DFT results

1. rutile germanium dioxide, interstitial sulfur (S_{i}) diffusion, path: the lowest for long-range travel along one line, charge 0: HSE06 hybrid DFT (remark: a rival form or path lies close; not checked against measurements) pressure derivative of the migration barrier, dE_m/dP -1.9 Å3, slope of migration energy vs. tensile biaxial strain in the (001) plane 136 meV/%, slope of the hopping barrier versus tensile strain for uniaxial loading along [100] 37 meV/%
2. cubic yttrium oxide in Ia-3, #206, interstitial manganese (Mn_{i}) diffusion, path: the lowest for long-range travel, charge +2: HSE06 hybrid DFT (remark: a rival form or path lies close; not checked against measurements) pressure derivative of the migration barrier, dE_m/dP -0.7 Å3
3. zinc-blende boron arsenide, interstitial phosphorus (P_{i}) diffusion, path: the lowest for long-range travel, charge +1: r2SCAN meta-GGA (remark: a rival form or path lies close; not checked against measurements) pressure derivative of the migration barrier, dE_m/dP -5.2 Å3, rate of change of the diffusion barrier with equibiaxial tensile strain in the (001) plane, lowest value over orientations 20 meV/%, maximum ∂E_m/∂ε_biax over orientations, (001) plane, tensile strain positive 114 meV/%, lowest (signed) strain coefficient of the migration energy among orientations, under uniaxial tension along [110] -112 meV/%, largest (most positive) strain coefficient of the migration energy among orientations, under uniaxial tension along [110] 132 meV/%
4. zinc-blende GaP in F-43m, As migration by the interstitial mechanism, path: the lowest for long-range travel, charge +1: DFT (PBEsol) (remark: a rival form or path lies close; not checked against measurements) pressure derivative of the migration barrier, dE_m/dP -2.0 Å3, rate of change of the diffusion barrier with equibiaxial tensile strain in the (001) plane, lowest value over orientations -12 meV/%, maximum ∂E_m/∂ε_biax over orientations, (001) plane, tensile strain positive 36 meV/%, lowest (signed) strain coefficient of the migration energy among orientations, under uniaxial tension along [110] -54 meV/%, largest (most positive) strain coefficient of the migration energy among orientations, under uniaxial tension along [110] 65 meV/%
5. Ni in Fm-3m, In migration by the vacancy mechanism, path: the lowest for long-range travel, on Ni's site, paired with a vacancy of Ni: RPBE (remark: this method missed its lab check) pressure derivative of the migration barrier, dE_m/dP 2.0 Å3, rate of change of the diffusion barrier with equibiaxial tensile strain in the (111) plane, lowest value over orientations -43 meV/%, maximum ∂E_m/∂ε_biax over orientations, (111) plane, tensile strain positive -21 meV/%, lowest (signed) strain coefficient of the migration energy among orientations, under uniaxial tension along [100] -82 meV/%, largest (most positive) strain coefficient of the migration energy among orientations, under uniaxial tension along [100] 45 meV/%
6. hexagonal close-packed titanium, vacancy-assisted diffusion of substitutional nickel on titanium sites, path: the lowest for long-range travel within one plane: r2SCAN meta-GGA (remark: a rival form or path lies close; the same calculation in PBEsol missed its lab check) pressure derivative of the migration barrier, dE_m/dP 1.1 Å3, slope of migration energy vs. tensile biaxial strain in the (001) plane -55 meV/%, lowest (signed) strain coefficient of the migration energy among orientations, under uniaxial tension along [100] -29 meV/%, largest (most positive) strain coefficient of the migration energy among orientations, under uniaxial tension along [100] 8 meV/%
7. Ag in Fm-3m, V migration by the vacancy mechanism, path: the lowest for long-range travel, on Ag's site, paired with a vacancy of Ag: RPBE (remark: a rival form or path lies close; the same calculation in PBEsol missed its lab check) pressure derivative of the migration barrier, dE_m/dP 2.5 Å3, rate of change of the diffusion barrier with equibiaxial tensile strain in the (111) plane, lowest value over orientations -22 meV/%, maximum ∂E_m/∂ε_biax over orientations, (111) plane, tensile strain positive -5 meV/%, lowest (signed) strain coefficient of the migration energy among orientations, under uniaxial tension along [100] -49 meV/%, largest (most positive) strain coefficient of the migration energy among orientations, under uniaxial tension along [100] 22 meV/%